Simulation summary

## shorted SrRuO$_{3}$(001)/PbTiO$_{3}$(001)/SrRuO$_{3}$(001) MFM stack (tetragonal P4mm ferroelectric, RuO$_{2}$ electrode termination), 17 cation planes thick, ending in PbO, cubic perovskite SrRuO3 strained to fit the film, abrupt single-domain model, planes counted from the interface that the polarization points away from
r2SCAN+rVV10 results
remark: not checked against measurements
polar cation–anion offset (out of plane, cation plane no. 7): 0.33 Å
polar cation–anion offset (out of plane, cation plane no. 8): 0.26 Å
polar cation–anion offset (out of plane, cation plane no. 9): 0.33 Å
polar cation–anion offset (out of plane, cation plane no. 10): 0.26 Å
polar cation–anion offset (out of plane, cation plane no. 11): 0.33 Å
polar cation–anion offset (out of plane, cation plane no. 12): 0.26 Å